Calculated properties

formula  system  theory  remark  desorption energy of the gas-phase product [eV]
amorphous SiO<sub>2</sub> with a surface OH density of 4.1 nm⁻²  etch step (*O)SiF3 + COF2(g) → *OCOF + SiF4(g) (COF2 breaking the last Si-O back bond; once the site has reacted with 2 HF), initial d(Si-F) = 1.56, 1.57, 1.57 Å and d(Si-O) = 1.60 Å at the reacting Si, 1.60 Å bond broken, cell area 1.45 nm²  HSE06-D3(BJ)//r²SCAN+rVV10 with a CCSD(T) cluster correction  not checked against measurements; a better way to the gas may need less; one patch of a glass that a learned potential made; one site of one small amorphous model; the surface is metastable, as it has a lower form  0.29